1. ScSrTe3 in C2/m, monoclinic: DFT-PBEsol V/N 35.1 Å3/atom
2. V3N in P6322: optB86b-vdW V/N 11.3 Å3/atom